Computed values

## Y-Pt-Zn-Ga compound Y₂Pt₄ZnGa₃ (P4̄m2)
DFT (LDA) results
density of states within about 0.2 eV of the Fermi energy: 0.432 states/eV per atom

## Au-Ni-Sn compound AuNiSn (P6̄2m)
TASK results
density of states within about 0.2 eV of the Fermi energy: 0.538 states/eV per atom

## Ta3W (Immm), +1.8% shear strain between [100] and [010]
r2SCAN+rVV10+SOC results
density of states within about 0.2 eV of the Fermi energy: 0.908 states/eV per atom
average Fermi velocity: 4.872 10⁵ m/s

## Co-Ni compound CoNi₄ (I4/m), shear strain of +4.5% between the [110] and [001] directions
DFT-PBEsol results
density of states within about 0.2 eV of the Fermi energy: 1.322 states/eV per atom
spin polarization near E_F: -74.77 %
largest atomic spin magnetic moment: 1.707 Bohr magnetons
E(ε) − E(0): 10.45 meV/atom
stress in shear: 7.187 GPa

## H-phase Ti₂AlC, (101̄0) in-plane biaxial strain of +4.5%, no out-of-plane cell relaxation
r2SCAN+rVV10 results
density of states within about 0.2 eV of the Fermi energy: 0.334 states/eV per atom

## titanium carbide TiC (P6̄m2)
DFT-PBEsol results
density of states within about 0.2 eV of the Fermi energy: 0.199 states/eV per atom

## PdCrSe4 (P2/m)
rev-vdW-DF2 results
density of states within about 0.2 eV of the Fermi energy: 0.462 states/eV per atom
spin polarization near E_F: 40.76 %
largest atomic spin magnetic moment: 2.603 Bohr magnetons

## Ta-Ni compound TaNi₃ (Pmmn), uniaxial [100] strain of +2%
DFT-r2SCAN results
density of states within about 0.2 eV of the Fermi energy: 0.586 states/eV per atom
E(ε) − E(0): 4.456 meV/atom
uniaxial stress (tension positive): 6.028 GPa

## Cu3Au-type Ni₃Sn, under biaxial strain of -0.5% in the (001) plane
DFT-PBEsol results
remark: doubtful: the average over energy may be far from the value at the Fermi level itself, and can even change the other way
density of states within about 0.2 eV of the Fermi energy: 0.694 states/eV per atom

## titanium tungsten vanadium carbide TiWV₂C₄ (C2/m)
DFT (LDA) results
density of states within about 0.2 eV of the Fermi energy: 0.458 states/eV per atom

## Sc-Au-Sn compound ScAuSn (P6₃/mmc)
revTPSS results
density of states within about 0.2 eV of the Fermi energy: 0.396 states/eV per atom

## WCo8 (I4/mmm)
DFT-HSE06 results
density of states within about 0.2 eV of the Fermi energy: 0.376 states/eV per atom
spin polarization near E_F: 8.75 %
largest atomic spin magnetic moment: 2.152 Bohr magnetons